DFT results

CsDyS2 [R-3m]
functional: HSE06
density of states within about 0.2 eV of the Fermi level: 0.730 states/eV per atom
spin polarisation near the Fermi level: -100 %
largest spin moment on one atom: 4.908 μB

CsRbCd2Bi2 [P4mm], fixed CsRbMg2Bi2 cell
functional: HSE06
density of states within about 0.2 eV of the Fermi level: 0.053 states/eV per atom

MgInFeCl6 [P312]
functional: MS-B86bl
density of states within about 0.2 eV of the Fermi level: 0.652 states/eV per atom
spin polarisation near the Fermi level: -45.78 %
largest spin moment on one atom: 3.653 μB

bcc Sn
functional: HSE06
density of states within about 0.2 eV of the Fermi level: 0.512 states/eV per atom
mean Fermi velocity: 16.64 10⁵ m/s

CaScAu2Ge2 [P-3m1]
functional: LDA
density of states within about 0.2 eV of the Fermi level: 0.458 states/eV per atom

Zr6CBi [R-3]
functional: AM05
density of states within about 0.2 eV of the Fermi level: 0.739 states/eV per atom

GdCr2Ge2 [I4/mmm]
functional: PBEsol+U
density of states within about 0.2 eV of the Fermi level: 0.499 states/eV per atom
spin polarisation near the Fermi level: -13.71 %
largest spin moment on one atom: 6.918 μB

NbS2 [R-3m], ε_biax = +2.4% in the (0001) plane, all other strains zero
functional: SCAN+rVV10
density of states within about 0.2 eV of the Fermi level: 0.678 states/eV per atom
mean Fermi velocity: 4.180 10⁵ m/s

CrMoN2 [P4/mmm]
functional: PBEsol+SOC
density of states within about 0.2 eV of the Fermi level: 0.743 states/eV per atom
largest spin moment on one atom: 2.270 μB
largest orbital moment on one atom, in size: 0.036 μB

Zr2Ti2C3 [C2/m], sheared by +1.5% between the [001] and [010] axes
functional: SCAN+rVV10
density of states within about 0.2 eV of the Fermi level: 0.386 states/eV per atom

HgPb2Sn2Te5 [R3m]
functional: TM
density of states within about 0.2 eV of the Fermi level: 0.207 states/eV per atom

Ta2Al3Ti2 [R-3m]
functional: r2SCAN+SOC
density of states within about 0.2 eV of the Fermi level: 0.846 states/eV per atom

FePd3Au [Cmcm]
functional: r2SCAN+rVV10
density of states within about 0.2 eV of the Fermi level: 0.481 states/eV per atom
spin polarisation near the Fermi level: -45.92 %
largest spin moment on one atom: 3.561 μB

Co2Pd2Fe [I4mm]
functional: HISS
density of states within about 0.2 eV of the Fermi level: 0.378 states/eV per atom
spin polarisation near the Fermi level: -52.85 %
largest spin moment on one atom: 3.382 μB

NdAlSi2 [P-3m1]
functional: HSE06
density of states within about 0.2 eV of the Fermi level: 0.289 states/eV per atom
spin polarisation near the Fermi level: 4.92 %
largest spin moment on one atom: 3.031 μB

Cr3Mo3Ge2 [R32]
functional: MS-B86bl
density of states within about 0.2 eV of the Fermi level: 0.633 states/eV per atom

RuWO5 [Amm2], +1.5% (100) biaxial strain
functional: r2SCAN
density of states within about 0.2 eV of the Fermi level: 0.227 states/eV per atom
mean in-plane stress, positive in tension: 7.102 GPa

Mn4GaGe3 [R3], ε_biax = +3.6% in the (10-10) plane, all other strains zero
functional: PBEsol
density of states within about 0.2 eV of the Fermi level: 0.758 states/eV per atom
largest spin moment on one atom: 2.153 μB
energy relative to the unstrained cell: 28.26 meV/atom
mean in-plane stress, positive in tension: 9.320 GPa

Te3As4 [R-3m], -1.2% (0001) biaxial strain
functional: r2SCAN+D4
remark: doubtful: the average over energy may be far from the value at the Fermi level itself, and can even change the other way
density of states within about 0.2 eV of the Fermi level: 0.135 states/eV per atom

NbSnS2Se2 [P-3m1], +1% (0001) biaxial strain
functional: HSE06+D3(BJ)
density of states within about 0.2 eV of the Fermi level: 0.291 states/eV per atom

Nb5CN4 [R-3m], P = 6 GPa
functional: PBEsol
remark: doubtful
density of states within about 0.2 eV of the Fermi level: 0.473 states/eV per atom

Hf4Ir [Ibam]
functional: r2SCAN
density of states within about 0.2 eV of the Fermi level: 0.991 states/eV per atom

Sn3Si [I-42d]
functional: HSE12+SOC
remark: doubtful: the k-mesh, or the interpolation on it, may be too coarse
density of states within about 0.2 eV of the Fermi level: 0.388 states/eV per atom

YNi4SnAl2 [R-3m]
functional: vdW-DF2
density of states within about 0.2 eV of the Fermi level: 0.716 states/eV per atom